| formula | space group | system | functional | largest lasting moment of a d shell in the paramagnet [μB] | largest instantaneous moment of a d shell [μB] |
|---|---|---|---|---|---|
| VSb2Se4 | P-1 | point defect Ti_V (site 1 of 2), 1 out of 4 | PBEsol+DMFT | 3.008 | 3.137 |